First-principles data

Formula, System, Method, Remark, Lowest-formation-energy charge state with the Fermi level at the valence band edge of amorphous Al2O3 [e], "q(EF = E_CBM), a-Al2O3 [e]"
O-deficient site (V_O) with added F close to the a-Al2O3/a-SiO2 interface, 5.2 Å into the a-Al2O3 from interface 1, HISS, one site in one model; shallow levels aren't counted; includes a wider rearrangement of the stack, 1, -1